Simulation summary

yttrium copper tin sulfide (Y3CuSnS7) in P63, +3% (0001) biaxial strain, out-of-plane dimension fixed by HSE12s -> calculated smallest direct gap 2.748 eV
ScGaAlN3 in P3m1 by DSH -> calculated smallest direct gap 3.605 eV